Calculations on Hf3Zr2CN4 [I4/mmm] with HSE12s yield a near-Fermi-level density of states (DOS, window half-width ≈ 0.2 eV) of 0.236 states/eV per atom. Calculations on the (10-10) surface of Ba2Pt4InSn [P-3m1] (4.0 Å thick) with TM yield a near-Fermi-level density of states (DOS, window half-width ≈ 0.2 eV) of 0.561 states/eV per atom.